compound  space group  case  theory  result
(001) Ga6HfTi5 surface  #71  film thickness 17.9 Å  SevenNet-0 (machine-learned potential)  surface energy γ 1.60 J m⁻²
Ag5Ni3Pt  #44  -  HSE  magnetic moment per atom 0.33 μB per atom